We ran r²SCAN on a neutral Sn vacancy (6-fold site) in Sn3P4 (space group R-3m) (28-atom cell) and found that its density of states within about 0.4 eV of the Fermi level is 0.385 states/eV per atom.